DFT results

We ran r2SCAN meta-GGA on a dilute Ir solute in WMo3 (space group Fm-3m) and found that its E_sol(Ir) is 0.34 eV, its dissolution energy of iridium at saturation is 1.02 eV, its Ir solute misfit volume ΔV is -1.5 Å^3 and its binding energy of the iridium–vacancy complex is 0.53 eV. We ran r2SCAN meta-GGA on a dilute Ir solute in Ti4GeSi3 (space group P21/m) and found that its E_sol(Ir) is 0.23 eV, its dissolution energy of iridium at saturation is 1.86 eV and its Ir solute misfit volume ΔV is 4.1 Å^3. We ran r2SCAN meta-GGA on a dilute Ir solute in Zr6N5 (space group C2/m) and found that its E_sol(Ir) is 2.42 eV, its dissolution energy of iridium at saturation is 4.39 eV and its Ir solute misfit volume ΔV is 17.9 Å^3. When dilute-limit Ir incorporation in Ni₇PtSi₈ (space group P-1, No. 2) is calculated with r2SCAN meta-GGA, the E_sol(Ir) is -1.57 eV, the dissolution energy of iridium at saturation is 0.02 eV and the Ir solute misfit volume ΔV is -1.3 Å^3.